- wurtzite GaN (space group P6_3mc, hexagonal), B–Mn defect pair (BGa–MnGa), charge -1, spin 5/2, about C1 symmetry, nucleus: Mn with 4 N at 2.07 to 2.12 Å, part of the defect and with the most spin: HSE06 (remark: transition-metal guests' couplings missed their lab check; the orbital term is left out, and may be large) ⁵⁵Mn isotropic hyperfine coupling constant -106 MHz, ⁵⁵Mn anisotropic hyperfine coupling b (A∥ = a + 2b) -0.64 MHz